{"formula": "4H-SiC (P63mc) with Tl on 1.56% of the C sites (7.6×10²⁰ cm⁻³)", "case": "periodic array of neutral dopants, site beside 4 Si (hexagonal), at the undoped r2SCAN lattice, site symmetry 3m, no spin-orbit coupling", "xc": "HSE06 on r2SCAN geometries", "remark": "not checked against measurements; another form is close in energy, and other methods may prefer it", "calculated mean energy of the second-lowest minority-spin Tl p level in the gap (above the valence band edge) [eV]": 2.25, "calculated bottom of the second-lowest minority-spin Tl p level in the gap (above the valence band edge) [eV]": 2.19, "calculated top of the second-lowest minority-spin Tl p level in the gap (above the valence band edge) [eV]": 2.33, "filling of the second-lowest minority-spin Tl p level in the gap [%]": 20, "share on Tl of the second-lowest minority-spin Tl p level in the gap [%]": 31}